Simulation summary

BSE on r2SCAN predicts that AsF$_5$ in #194 has a linear dichroism at the F 1s absorption edge of 3.84 Mb and a BSE core-exciton binding energy of the first F K-edge peak of 5.2 eV.
DFT (r2SCAN) gives ε-CoSi a luminous transmittance in daylight (10 nm film) of 28 %, a LSPR quality factor −ε′/ε″ (λ = 250 nm) of 0.00, a R(250 nm) of 39 % and a polarised reflectance contrast ΔR at 250 nm of 0 points.
r2SCAN+rVV10 gives Bi$_2$SbTe$_3$ in #164 a κ-weighted median phonon MFP (r2SCAN, BTE, 300 K) of 15.6 nm and a 4ph scattering rate Γ$_{4ph}$ normalised by the total rate for heat-carrying modes at 300 K (BTE with r2SCAN force constants) of 12.8 %.
DFT (r2SCAN) gives the V$_2$SiC(10$\bar{1}$1) surface in #194 a specific surface energy of 2.31 J/m^2.
Boltzmann equation in r2SCAN predicts that LiNbO3-type ZnTiO$_3$ has a relative coherence contribution to the lattice thermal conductivity at 300 K (BTE, r2SCAN) of 11.27 %, a ratio of largest to smallest principal lattice thermal conductivity at 300 K from the phonon Boltzmann equation at the r²SCAN level of 1.11, a lowest directional κ$_L$ at 300 K (r2SCAN, phonon BTE) of 5.09 W m⁻¹ K⁻¹, an average phonon linewidth-to-frequency ratio at 300 K from the Boltzmann transport equation with r2SCAN of 3.35 % and a r²SCAN-calculated mean κ$_{ph}$ at 300 K of 5.27 W m⁻¹ K⁻¹.
Experimentally, GeS2 (amorphous) has an optical gap of 3.2 eV (298 K, approximate). hybrid DFT (HSE06) gives beta-GeS$_2$ a theoretical E$_g$ of 3.47 eV.
Boltzmann equation in r2SCAN gives MgB2C2 in Pnnm a relative coherence contribution to the lattice thermal conductivity at 300 K (BTE, r2SCAN) of 0.59 %, a ratio of largest to smallest principal lattice thermal conductivity at 300 K from the phonon Boltzmann equation at the r²SCAN level of 6.64, a lowest directional κ$_L$ at 300 K (r2SCAN, phonon BTE) of 12.38 W m⁻¹ K⁻¹, an average phonon linewidth-to-frequency ratio at 300 K from the Boltzmann transport equation with r2SCAN of 0.85 %, a Tr(κ$_L$)/3 at 300 K from DFT (r2SCAN) and the Boltzmann transport equation of 48.92 W m⁻¹ K⁻¹ and an average lattice thermal conductivity at 300 K for a grain size of 20 nm (r2SCAN) of 19.87 W m⁻¹ K⁻¹.
AMSET without the carriers' screening of phonons (r2SCAN's bands fitted to HSE06's, with spin-orbit coupling) gives LaCdAsO in #129 an AMSET hole drift mobility at T = 900 K of 7 cm² V⁻¹ s⁻¹, a peak thermoelectric power factor (PF) for holes calculated with AMSET at 900 K of 14.5 μW/(cm K²), a S (AMSET, p = 10¹⁹ cm⁻³, T = 900 K) of 454 μV K⁻¹, a ZT_max (p-type, T = 900 K, κ$_{ph}$ assumed) of 0.66, an AMSET hole mobility along the second-best axis at 900 K of 10 cm² V⁻¹ s⁻¹ and an inverse hole lifetime due to polar phonons in the impurity-free crystal at 900 K of 349.4 per ps.
r2SCAN+U gives ZrVO$_4$ in #13 (remark: without scattering by spins) a lattice thermal conductivity along the a axis at 300 K from the Boltzmann transport equation with r2SCAN+U of 9.54 W m⁻¹ K⁻¹, a lattice contribution to the thermal conductivity along b at 300 K (Peierls–Boltzmann equation, r2SCAN with a Hubbard U correction) of 6.12 W m⁻¹ K⁻¹, a κ$_{ph}$ ∥ c (300 K, BTE, r2SCAN with Hubbard U) of 10.36 W m⁻¹ K⁻¹, a r2SCAN+U Boltzmann-transport lattice thermal conductivity κ$_l$ along the highest-κ direction at 300 K of 10.66 W m⁻¹ K⁻¹ and a r2SCAN+U BTE mean phonon thermal conductivity at 300 K neglecting phonon-isotope scattering of 8.78 W m⁻¹ K⁻¹.
DFT (r2SCAN) predicts that Ba2CrNbO6 in R-3m has a mass density of 6.21 g cm⁻³, an energy above the lowest-energy combination of other phases of 49 meV atom⁻¹ and a cohesion energy of 6.11 eV per atom.
r2SCAN+rVV10 predicts that the (10-10) surface of Si5O(PO4)6 in R-3 (remark: perhaps lowered by a distortion) has a specific surface energy of 1.39 J/m^2.
a photodiode's simulation (drift-diffusion, with HSE06's gap and AMSET on r2SCAN's bands) gives SrGa$_4$O$_7$ in #15 (remark: for evenly absorbed light, since the calculation absorbs none) a photodetector bandwidth of 0.20 GHz and a photocurrent density at saturation of 38.1 A/cm².